Calculated properties

Crystal & Symmetry & System & Functional & Remark & Workfunction [eV] \\
\hline
BaPb3 & R-3m & (0001) surface, 14.3 Å film & r2SCAN meta-GGA & - & 3.19 \\
Au-In compound Au$_2$In & - & (101)-oriented slab, around 9 angstroms thick, outermost indium swapped out for copper & DFT (PBEsol) & - & 5.32 \\
monoclinic Au-Ag-Zn compound Au$_2$Ag$_8$Zn & C2/m, No. 12 & (110) surface plane, t$_{film}$ = 7.8 Å & DFT-LDA & - & 4.48 \\
orthorhombic Sc$_7$Ge$_2$Te$_2$ & Imm2, No. 44 & (010) surface plane, t$_{film}$ = 6.9 Å & BEEF-vdW & - & 4.07 \\
tetragonal Rh-Ni compound RhNi$_3$ & I4/mmm, No. 139 & (100) surface plane, t$_{film}$ = 3.5 Å & r2SCAN meta-GGA & - & 4.94 \\
trigonal Au-Cu-Sn-Bi compound AuCu$_3$Sn$_2$Bi$_2$ & P3m1, No. 156 & (11$\bar{2}$0) surface plane, t$_{film}$ = 6.4 Å & r2SCAN meta-GGA & - & 4.35 \\
hexagonal La-Y-In compound LaY$_2$In$_6$ & P6/mmm, No. 191 & (10$\bar{1}$0) surface plane, t$_{film}$ = 14.7 Å & MS-PBEl & - & 3.98 \\
orthorhombic calcium platinum silicide CaPtSi & Pnma, No. 62 & (010) surface plane, t$_{film}$ = 6.5 Å & DFT (PBEsol) & - & 3.45 \\
rhombohedral magnesium yttrium copper germanide Mg$_2$YCu$_2$Ge$_2$ & R$\bar{3}$m, No. 166 & (11$\bar{2}$0) surface plane, t$_{film}$ = 8.4 Å & DFT-LDA & - & 4.13 \\
cubic Ti-V-Mo-Co compound TiVMoCo & F$\bar{4}$3m, No. 216 & (110) surface plane, t$_{film}$ = 10.5 Å & r2SCAN meta-GGA & - & 4.61 \\
TaNi4P2 & P42/mnm & (001) surface, 8.7 Å film & r2SCAN meta-GGA & - & 4.75 \\
Cu2GeSSe2 & Imm2 & (010) surface, 11.5 Å film & mBEEF & - & 5.11 \\
tetragonal La-Ir-Sn compound LaIrSn$_3$ & I4mm, No. 107 & (100) surface plane, t$_{film}$ = 4.8 Å & optB88-vdW & - & 4.05 \\
tetragonal ThAsS & P4/nmm, No. 129 & (100) surface plane, t$_{film}$ = 4.0 Å & HSE06 hybrid DFT & - & 4.82 \\
orthorhombic Ni-Cu compound NiCu$_3$ & Pmmn, No. 59 & (001) surface plane, t$_{film}$ = 8.6 Å & DFT (PBEsol) & - & 4.98 \\
Zr5Ru4Ni & P4/mmm & (110) surface, 4.5 Å film & r2SCAN+rVV10 & - & 4.00 \\
tetragonal strontium gold phosphide SrAuP & I$\bar{4}$m2, No. 119 & (100) surface plane, t$_{film}$ = 8.6 Å & TASK & - & 2.14 \\
tetragonal Au-Cu-Zn compound AuCu$_2$Zn & I4/mmm, No. 139 & (100) surface plane, t$_{film}$ = 3.8 Å & HSE06 hybrid DFT & doubtful & 4.58 \\
hexagonal Sc-Ag-Zn compound ScAg$_3$Zn$_2$ & P6$_3$/mmc, No. 194 & (10$\bar{1}$0) surface plane, t$_{film}$ = 3.9 Å & HSE06 hybrid DFT & - & 3.87 \\
cubic cesium technetium bromide Cs$_2$TcBr$_6$ & Fm$\bar{3}$m, No. 225 & (110) surface plane, t$_{film}$ = 14.8 Å & r2SCAN meta-GGA & - & 5.54 \\
Ti$_2$InN MAX phase & - & (11$\bar{2}$0) surface plane, t$_{film}$ = 4.6 Å & DFT-LDA & - & 3.69 \\
rhombohedral tantalum nickel silicide TaNiSi & R$\bar{3}$m, No. 166 & (10$\bar{1}$1) surface plane, t$_{film}$ = 6.6 Å & HSEsol & - & 4.82 \\
monoclinic Pt-Sn compound Pt$_3$Sn$_4$ & C2/m, No. 12 & (001) surface plane, t$_{film}$ = 10.8 Å & MS-PBEl & - & 4.47 \\
Pd8Au3 & - & (100) film, about 8 Å thick ({510} on the underlying cubic axes), with Ni for the outermost Pd & HSE06 hybrid DFT & doubtful & 4.77 \\